[r²SCAN+U+rVV10] Ni7PtGa16S32 (space group C2/m): D_calc = 4.14 g/cm3
[r2SCAN meta-GGA] Be1 Cu2 Ge1 S4 (space group I-42m): computed Eg^dir = 0.76 eV
[DFT (PBEsol)] lanthanum cobalt phosphide (LaCo2P4) (space group I4/mmm), (3 2 1)-oriented surface, non-spin-polarized: WF = 4.05 eV
[r2SCAN meta-GGA] LiHgBO3 (space group C2/c): bulk modulus K = 70 GPa
[r2SCAN meta-GGA] V-Fe-Bi compound VFeBi (space group F-43m), (3 1 1)-oriented surface: γ_surf = 0.95 J/m^2
[r²SCAN+rVV10] As2 Ga2 Sc1 Te2 (space group P-3m1): bulk modulus K = 33 GPa
[r2SCAN meta-GGA] titanium molybdenum nitride (TiMoN2) (space group P63/mmc), neutral V(N) center, N-rich growth conditions: formation energy E_f = 0.65 eV
[r2SCAN meta-GGA] PbBe2BPO7 (space group Pc): magnetic moment per atom = 0.00 μB per atom
[HSE06 hybrid DFT] Ge1 O9 Si2 Sr3 (space group C2/c): computed E_gap = 5.96 eV
[RPBE] CoNi3Si8 (space group Pm-3m), (111) surface: energy of hydrogen adsorption with the revised Perdew–Burke–Ernzerhof (RPBE) functional = 0.08 eV, OH adsorption energy using the revised PBE functional of Hammer, Hansen and Nørskov = -0.60 eV, RPBE-calculated ΔE_ads(H) − ΔE_ads(OH) = 0.68 eV
[r2SCAN meta-GGA] Li6 O48 Sb17 Ta1(0 1 1) surface (space group P1) (remark: may be polar): γ_surf = 1.67 J/m^2
[r2SCAN meta-GGA] Ca-Au-Tl compound Ca5Au2Tl4 (space group Pbam), (0 1 0)-oriented surface: WF = 3.07 eV